Computed values

Calculations on SnPO3Cl3 (space group P-1) with r2SCAN meta-GGA yield a density of 2.31 g/cm³, an energy above competing phases of 12 meV/atom and a cohesive energy of 4.07 eV/atom. With r2SCAN+U, we obtain for WO2 (tungsten dioxide) (space group Pnma) a density of 9.07 g/cm³. In experiments on WO2 (δ, P21/c), the density is 10.82 g/cm³ (theoretical (X-ray) density). With r2SCAN+rVV10, we obtain for SrScO2 (space group P4/mmm) a density of 4.52 g/cm³, an energy above competing phases of 114 meV/atom, a cohesive energy of 6.10 eV/atom and a states at Fermi level of 0.14 per eV per atom. Calculations on Pt3P4 (space group P21/c) with r2SCAN+rVV10 yield a density of 10.04 g/cm³, an energy above competing phases of 322 meV/atom, a cohesive energy of 5.03 eV/atom and a states at Fermi level of 0.31 per eV per atom. With r2SCAN meta-GGA, we obtain for Hf2CuSi3 (space group Cmcm) a density of 8.96 g/cm³, an energy above competing phases of 6 meV/atom and a states at Fermi level of 0.21 per eV per atom. Calculations on Ba3LaRu2O9 (space group P63/mmc) with r2SCAN meta-GGA yield a density of 6.40 g/cm³, an energy above competing phases of -2 meV/atom and a cohesive energy of 5.66 eV/atom. Calculations on LaSi (space group Cmcm) (no spin) with r2SCAN meta-GGA yield a density of 5.36 g/cm³, a cohesive energy of 5.09 eV/atom and a states at Fermi level of 0.798 per eV per atom. Measurements on LaSi (Pnma) find a density of 5.43 g/cm³ (X-ray). Calculations on Si3S4 (space group C2) with r2SCAN+rVV10 yield a density of 2.33 g/cm³, an energy above competing phases of 33 meV/atom and a cohesive energy of 4.43 eV/atom. With r2SCAN meta-GGA, we obtain for RhRu2O6 (space group Cmmm) a density of 7.09 g/cm³, an energy above competing phases of -2 meV/atom, a cohesive energy of 5.03 eV/atom and a states at Fermi level of 0.42 per eV per atom. Calculations on Li3Hg3InSb4 (space group P-43m) with r2SCAN+rVV10 yield a density of 6.98 g/cm³, an energy above competing phases of 37 meV/atom, a cohesive energy of 2.16 eV/atom and a states at Fermi level of 0.00 per eV per atom. Calculations on TiTa3C (space group Pm) with DFT (PBEsol) yield a density of 13.44 g/cm³ and a states at Fermi level of 0.73 per eV per atom. With r2SCAN meta-GGA, we obtain for Mg3MoN4 (space group P-1) a density of 4.55 g/cm³, an energy above competing phases of 95 meV/atom and a cohesive energy of 4.65 eV/atom. With r2SCAN+rVV10, we obtain for MnWSiS6 (space group I222) a density of 3.36 g/cm³, an energy above competing phases of 188 meV/atom and a cohesive energy of 4.54 eV/atom. Calculations on Sr3SnO4 (space group R3m) with r2SCAN meta-GGA yield a density of 5.36 g/cm³ and a cohesive energy of 5.09 eV/atom. With r2SCAN meta-GGA, we obtain for Rb8Ba6Lu6SnTe7O42 (space group R-3) a density of 7.09 g/cm³ and a cohesive energy of 4.98 eV/atom. With r2SCAN+rVV10, we obtain for Y2Cu3As4 (space group I4/mmm) a density of 6.97 g/cm³, an energy above competing phases of 14 meV/atom, a cohesive energy of 4.54 eV/atom and a states at Fermi level of 0.23 per eV per atom.